First-principles data

At the r2SCAN level, an In atom (bonded to 5 O; 3.44 Å from the defect) at interstitial H (charge +1; as a hydroxyl; nearest metals Zn at 2.5 Å, In at 2.6 Å, Ga at 2.6 Å, Zn at 2.6 Å and Zn at 2.8 Å) in a-InGaZnO₄ at a low density of 4.75 g/cm³ (remark: such values missed their lab check, which had only other elements; a learned potential made the glass; includes a lasting rearrangement of the glass) shows a quadrupole coupling C_Q of ¹¹⁵In of 368 MHz and a field-gradient asymmetry η of 0.55.